Simulation summary

compound & case & theory & remark & Zn 2p3/2 relative binding energy (substrate line set to zero) [eV] \\
\hline
bare wurtzite ZnO(10-10) & surface Zn atom (bonded to 3 O, and to S of the adsorbate; 0.2 Å above the adsorbate-free surface's top heavy atom) beside reacted EtSH (split into C2H5S (on Zn) and H (on O)), coverage 0.75 per nm² & HSE06 ΔSCF on r2SCAN+rVV10 geometries & its lab check passed, but had no case like this; other products may be lower & -0.16 \\